Within a mean-field microkinetic model on rev-vdW-DF2 (worse than guessing on published processes), Pt(111) surface under thermal ALD of Pt with Pt(CH2CHCH2)2 and 1,3-cyclohexadiene supplied in turn (doses: 10 Pa for 2 s then 100 Pa for 10 s, with 5 s purges, chd: 1,3-cyclohexadiene) (remark: this model missed its lab check; the precursor already loosens a ligand as it lands; the model has no sink for the precursor's carbon, so any that stays limits growth; by-products leave only because the model's crowding weakens their binding; unlimited, CVD-like growth from an endless supply of gas, with solid C favoured) is found to have a net growth per cycle (GPC) of Pt at 100 °C of 64 atoms/nm².
thermal ALD of PtSi on Si-terminated PtSi(011) (axes b < a < c) from Pt(CH3)2(cod), then SiH4 (doses: 10 Pa for 2 s then 100 Pa for 10 s, with 5 s purges, cod: 1,5-cyclooctadiene) was studied in a mean-field microkinetic model on RPBE//rev-vdW-DF2 (worse than guessing on published processes) (remark: this model missed its lab check; growth from the precursor alone may be false; the model has no sink for the precursor's carbon, so any that stays limits growth; saturation is unsure, as dense layers rebuild the surface; no growth of PtSi; that may be false, as this functional puts deposition too far uphill), where its net growth per cycle (GPC) of Pt at 200 °C equals 0.00 atoms/nm² and its net growth per cycle (GPC) of Si at 200 °C equals 0.0063 atoms/nm².